First-principles data

crystal & space group & case & theory & remark & result \\
\hline
Ba3PtO4 & I4/mmm & -1% biaxial strain in the (001) plane & BEEF-vdW & without LO-TO splitting & top optical phonon 607 cm⁻¹ \\
A15 SnMo₃ & Pm3̄n & +0.8% isotropic strain within the (110) plane & PET-MAD-S 1.6 (machine-learned potential) & - & lowest optical phonon at the zone centre (negative if imaginary) 102.4 cm⁻¹ \\
rhombohedral Ti₂CaBaO₆ & R3 & - & PBEsol+DMFT & - & largest lasting moment of a d shell in the paramagnet 0.023 μB; largest instantaneous moment of a d shell 1.174 μB \\
orthorhombic GaInTe₃ & Cmc2₁ & [100] axis strained uniaxially by +1.5% & rVV10 & - & lowest optical phonon at the zone centre (negative if imaginary) 21.92 cm⁻¹ \\
anti-CdI2-type Ta₂C & - & -0.8% isotropic strain within the (112̄0) plane & hybrid DFT (HSE06) & - & density of states within about 0.2 eV of the Fermi level 0.205 states/eV per atom; energy relative to the unstrained cell 2.882 meV/atom; mean in-plane stress, positive in tension -4.453 GPa \\
hexagonal CuKS & P6̄m2 & - & PET-OMat-S (machine-learned potential) & - & bulk modulus 44 GPa \\
BAl3P3As & Pmm2 & - & DFT (r2SCAN) & - & mean electron mass 0.39 electron masses \\
orthorhombic SnAl₂Co₂Si & Imma & - & HISS & - & volume 14.8 Å³ per atom \\
Sc2InGa2N5 & I4mm & on the lattice of Sc2InAl2N5 & hybrid DFT (HSE06) & - & calculated band gap 1.81 eV \\
Ag2ScInS4 & I-4 & - & r2SCAN+rVV10 & - & mean electron mass 0.38 electron masses \\
Heusler Co2FeSn & Fm-3m & - & SevenNet-0 (machine-learned potential) & - & volume 13.1 Å³ per atom \\
hexagonal W₂VN₃ & P6̄2c & - & SCAN+rVV10 & doubtful: it includes the strain energy of another functional's geometry & energy of formation -0.65 eV per atom \\